Within HSE06 on r2SCAN geometries, an In atom (neighbours O at 2.08, 2.10, 2.14, 2.22, 2.37 and 2.48 Å; nearest metal Zn at 3.13 Å; 4.07 Å from the defect) at an O vacancy (charge +1; the missing O was bonded to 2 In, 1 Ga and 1 Zn; nearest metals Ga at 1.6 Å, Zn at 2.0 Å, In at 2.1 Å, In at 2.5 Å and Zn at 3.3 Å) in amorphous InGaZnO₄ cooled from the melt at 3 K/ps (remark: a learned potential made the glass; this form is never the stable one in HSE06) is found to have a s-orbital spin population in the atom's PAW sphere of -0.002 electrons, an atomic p spin population (PAW sphere) of -0.001 electrons and a d spin density integrated over the atom's PAW sphere of 0.000 electrons.